DFT results

C substituting for Si at the (011) twin boundary in MnP-type NiSi, substituting for Si 2.0 Å from the boundary plane, one solute atom per 0.66 nm² | r²SCAN (remark: not checked against measurements) | energy change on moving the solute from a substitutional site in bulk NiSi to the segregation site: -0.35 eV